Computed values

| Compound | Space group | System | Functional | Remark | Stable q (core site, E$_F$ − E$_V$ = E$_g$/2) [e] | Equilibrium charge state q in the bulk for E$_F$ = E$_{VBM}$ + E$_g$/2 [e] | Fermi level above the bulk VBM at which the defect at the core changes between charge states +2 and 0 [eV] |
|---|---|---|---|---|---|---|---|
| silicon carbide | P6$_3$mc | Si-site Sn at the Si-core Frank partial dislocation of vacancy character, polytype 4H, Burgers vector b = 1/4[0001], line sense ⟨11-20⟩, fault lying in (0001), best core structure located, defects 12.3 Å apart along the core | HSE06 on r2SCAN geometries | not checked against measurements | 0.00 | 0.00 | 0.88 |